crystal & symmetry & system & theory & remark & result \\
\hline
β-Si3N4 & P63/m & C on N's site, 2c (on the threefold axis) N site, charge +1, C relaxed off the site, no free-carrier scattering, 1e20 defects/cm³ & PBEsol (partly with r2SCAN force constants) + T-matrix and Boltzmann transport & the same calculation in r2SCAN missed its lab check on dopants that give free carriers; this method makes the pure crystal's conductivity far too high & mean phonon-defect scattering rate from the mass change alone (2 THz) 0.00077 ns⁻¹; mean phonon-defect scattering rate from the mass change alone (3 THz) 0.0047 ns⁻¹; mean phonon-defect scattering rate from the mass change alone (4 THz) 0.0097 ns⁻¹; mean phonon-defect scattering rate from the mass change alone (6 THz) 0.071 ns⁻¹; mean phonon-defect scattering rate from the mass change alone (8 THz) 0.39 ns⁻¹; mean phonon-defect scattering rate from the mass change alone (12 THz) 3.9 ns⁻¹ \\
H-saturated diamond(110) & - & reaction SiH3(g) + H* → SiH4(g) (abstraction by a radical) at a surface C atom, 1.07 nm² supercell & transition-state theory on RPBE//r2SCAN+rVV10 & r2SCAN+rVV10 missed its lab check on barriers & log10 of the rate of crossing the barrier in s⁻¹ (from the gas at 1 Torr, per free site, 700 °C) 1.2; log10 of the rate of crossing the barrier in s⁻¹ (from the gas at 1 Torr, per free site, 900 °C) 1.8; log10 of the rate of crossing the barrier in s⁻¹ (from the gas at 1 Torr, per free site, 1100 °C) 2.3 \\